Simulation summary

- RuNiSi4 in R-3m: PET-OMat-S (machine-learned potential) Voigt–Reuss–Hill shear modulus 31.85 GPa, isotropic Young's modulus in the Voigt–Reuss–Hill (VRH) scheme 89.25 GPa, elastic constant C11 185.1 GPa, elastic constant C12 132.2 GPa, elastic constant C13 124.2 GPa, elastic constant C33 225.9 GPa
- YIn2Ga9N12 in P1, No. 1, biaxially strained by +3% in the (010) plane: r2SCAN+rVV10 computed band-gap energy 1.16 eV